Calculated properties

TiNb3 in P4/mmm by r2SCAN => bulk modulus 150 GPa